DFT results

Nb3WC2N2 (P3m1) / PET-OMat-S (machine-learned potential) / formation energy: -0.6 eV/atom
Hf5Mo2 (I4/mmm) / HSE06 / formation energy: 0.1 eV/atom